Simulation summary

* heavily titanium-doped 3C-SiC (F-43m, doping concentration 1.5×10²¹ cm⁻³, 3.12% Si-site substitution), r2SCAN cell size and shape kept as before doping, periodically spaced neutral dopants, local point group -43m: r²SCAN (remark: not checked against measurements) average bond length around Ti 1.999 Å, magnitude of the Ti off-centring from the lattice site 0.00 Å, average first-nearest-neighbor (1NN) distance at the host site prior to substitution 1.887 Å